DFT results

Compound; Space group; Method; Result
CoPt2; Cmcm, no. 63; r2SCAN meta-GGA; "average net Bader charge per Co atom 0.68 e; average net Bader charge per Pt atom -0.34 e"
Yb2CuOsO6; C2/m, no. 12; r2SCAN+U; "average net Bader charge per Yb atom 1.97 e; average net Bader charge per Cu atom 1.13 e; average net Bader charge per Os atom 2.28 e; average net Bader charge per O atom -1.23 e"
C20H14; P2_1, no. 4; r2SCAN+rVV10; "average net Bader charge per C atom -0.03 e; average net Bader charge per H atom 0.05 e"
Cs2OsI2Cl4; I4/mmm, no. 139; r2SCAN+rVV10; "average net Bader charge per Cs atom 0.86 e; average net Bader charge per Os atom 1.23 e; average net Bader charge per I atom -0.34 e; average net Bader charge per Cl atom -0.57 e"
CaMg14Sn; Amm2, no. 38; r2SCAN meta-GGA; average net Bader charge per Mg atom 0.14 e
Cs2AgYbCl6; Fm-3m, no. 225; r2SCAN+rVV10; "average net Bader charge per Cs atom 0.88 e; average net Bader charge per Ag atom 0.70 e; average net Bader charge per Yb atom 1.99 e; average net Bader charge per Cl atom -0.74 e"
V2CoPt8; C2/m; r2SCAN meta-GGA; "average net Bader charge per V atom 1.38 e; average net Bader charge per Co atom 0.71 e; average net Bader charge per Pt atom -0.43 e"
Y2CoFeO6; C2/m, no. 12; r2SCAN+U; "average net Bader charge per Y atom 2.24 e; average net Bader charge per Co atom 1.53 e; average net Bader charge per Fe atom 1.91 e; average net Bader charge per O atom -1.32 e"
C9H4Ag2N2O3; C2/c, no. 15; r2SCAN+rVV10; average net Bader charge per H atom 0.09 e
CeInOSe2; P4/nmm; r2SCAN meta-GGA; "average net Bader charge per Ce atom 2.11 e; average net Bader charge per In atom 1.15 e; average net Bader charge per O atom -1.29 e; average net Bader charge per Se atom -0.99 e"
C9H5F3Hg; P2_12_12_1, no. 19; r2SCAN+rVV10; "average net Bader charge per C atom 0.13 e; average net Bader charge per H atom 0.04 e"
Cs2RbRuCl6; Fm-3m, no. 225; r2SCAN+rVV10; "average net Bader charge per Cs atom 0.89 e; average net Bader charge per Rb atom 0.85 e; average net Bader charge per Ru atom 1.24 e; average net Bader charge per Cl atom -0.64 e"
PbCo(PO4)2; C2/m, no. 12; r2SCAN+U; "average net Bader charge per Pb atom 2.29 e; average net Bader charge per Co atom 1.51 e; average net Bader charge per P atom 3.87 e; average net Bader charge per O atom -1.44 e"
FeAl2S4; Fd-3m, no. 227; r2SCAN meta-GGA; "average net Bader charge per Fe atom 1.10 e; average net Bader charge per Al atom 2.37 e; average net Bader charge per S atom -1.46 e"
SrCrO3; I4/mcm, no. 140; r2SCAN+U; "average net Bader charge per Sr atom 1.63 e; average net Bader charge per Cr atom 2.08 e; average net Bader charge per O atom -1.24 e"
PuNCl; R-3m; r2SCAN+rVV10; "average net Bader charge per Pu atom 2.13 e; average net Bader charge per N atom -1.46 e; average net Bader charge per Cl atom -0.67 e"